Computed values

compound & space group & method & V/N [Å³ per atom] \\
\hline
Zn2Cd4SeTe5 & Pmm2 & PBEsol & 31 \\